First-principles data

Task: estimate the r2SCAN+rVV10 result for wurtzite Al0.67Sc0.33N containing 8.33 at.% lanthanum relative to total cations ((0001) thin film under 0% biaxial strain, one quasirandom Al28Sc16La4N48 supercell) (remark: not checked against measurements).
Answer: piezoelectrically stiffened longitudinal sound velocity along the c axis 8.19 km s⁻¹

Q: What does hybrid DFT (HSE06) give for wurtzite Al0.67Sc0.33N alloyed with Ti at 4.17% of the metal sites and C at 4.17% of the non-metal sites (stress-free, Al30Sc16Ti2C2N46 SQS supercell, one configuration)?
A: The piezoelectrically stiffened longitudinal sound velocity along the c axis is 8.66 km s⁻¹.